Computed values

| Crystal | Symmetry | Case | Theory | Remark | Result |
|---|---|---|---|---|---|
| Sc3CoAl5 | Amm2 | - | r2SCAN | - | lattice constant a 4.242 Å; lattice constant b 11.83 Å; lattice constant c 6.304 Å |
| VMo<sub>2</sub>TaS<sub>8</sub> | Pmm2, orthorhombic | - | r²SCAN+rVV10 | - | lattice constant a 3.218 Å; lattice constant b 12.19 Å; lattice constant c 5.584 Å |
| Co7PdNi2 | P3m1 | Au substituting for Ni (site 1 of 2), 25% Au | r2SCAN | - | lattice constant a 2.555 Å; lattice constant c 20.57 Å; mean distance from the doped site to its 12 nearest neighbours 2.678 Å; change in volume per atom 3.974 % |
| Co<sub>2</sub>Sn<sub>13</sub> | P-1, triclinic | - | r2SCAN | - | lattice constant a 6.858 Å; lattice constant b 6.915 Å; lattice constant c 8.815 Å |
| LaIrPtGa<sub>2</sub> | Cmme, orthorhombic | cobalt-for-platinum substitution, site fraction 1/6 | PBEsol | - | lattice constant a 6.076 Å; lattice constant b 6.083 Å; lattice constant c 10.05 Å; mean distance from the doped site to its 5 nearest neighbours 2.375 Å; change in volume per atom -1.127 % |
| Au<sub>4</sub>ZnGe | Fddd, orthorhombic | - | PBEsol | - | lattice constant a 6.265 Å; lattice constant b 9.049 Å; lattice constant c 14.69 Å; density 14.77 g/cm³; mean distance to the nearest neighbour 2.669 Å; shortest distance between two atoms 2.667 Å |
| Zr<sub>2</sub>V<sub>3</sub>Al | R-3m, rhombohedral | molybdenum-for-zirconium substitution, 25% Mo doping | r2SCAN | - | lattice constant a 4.992 Å; lattice constant c 13.46 Å; mean distance from the doped site to its 16 nearest neighbours 3.036 Å; change in volume per atom -4.444 % |
| V3B2 | P4/mbm | Y substituting for V (12-fold site), 1 in 18 | PBEsol | - | lattice constant a 5.753 Å; lattice constant c 3.014 Å; mean distance from the doped site to its 12 nearest neighbours 2.592 Å; change in volume per atom 3.752 % |
| Ta<sub>2</sub>Pd<sub>9</sub>Te | P4/mmm, tetragonal | vanadium-for-tantalum substitution, site fraction 1/4 | r2SCAN | - | lattice constant a 3.955 Å; lattice constant c 12.11 Å; mean distance from the doped site to its 12 nearest neighbours 2.770 Å; change in volume per atom -0.922 % |
| MnFe<sub>2</sub>ZnN | P4/mmm, tetragonal | - | r2SCAN | - | lattice constant a 3.771 Å; lattice constant c 4.018 Å; density 7.150 g/cm³; mean distance to the nearest neighbour 2.066 Å; mean distance from Zn to its 12 nearest neighbours 2.726 Å |
| TiSnS<sub>3</sub>Se | - | atomically thin sheet | r2SCAN | - | lattice constant a 3.585 Å; lattice constant b 6.349 Å; height between the outermost atoms 3.016 Å |
| Au<sub>4</sub>Sn<sub>3</sub>Sb | Pmm2, orthorhombic | - | r2SCAN | doubtful: the k-mesh, or the interpolation on it, may be too coarse | lattice constant a 4.012 Å; lattice constant b 4.077 Å; lattice constant c 10.89 Å |
| WNbPt<sub>2</sub> | C2/m, monoclinic | - | r2SCAN | - | lattice constant a 5.531 Å; lattice constant b 8.231 Å; lattice constant c 2.762 Å; density 17.61 g/cm³; mean distance to the nearest neighbour 2.762 Å; mean distance from Nb to its 12 nearest neighbours 2.813 Å |
| Y<sub>3</sub>Sc<sub>2</sub>InN<sub>6</sub> | C2/m, monoclinic | zirconium-for-yttrium substitution (site 1 of 2), site fraction 1/9 | r2SCAN | - | lattice constant a 10.53 Å; lattice constant b 4.739 Å; lattice constant c 6.649 Å; mean distance from the doped site to its 6 nearest neighbours 2.262 Å; change in volume per atom -1.355 % |
| HfTiS<sub>2</sub>Se<sub>2</sub> | P2/m, monoclinic | aluminum-for-titanium substitution, site fraction 1/4 | r²SCAN+D3(BJ) | - | lattice constant a 5.919 Å; lattice constant b 3.579 Å; lattice constant c 6.200 Å; mean distance from the doped site to its 6 nearest neighbours 2.483 Å; change in volume per atom -0.838 % |
| ZrTiCu | P4/nmm | - | r2SCAN | - | lattice constant a 3.073 Å; lattice constant c 10.89 Å; density 6.543 g/cm³; mean distance to the nearest neighbour 2.722 Å; shortest distance between two atoms 2.628 Å |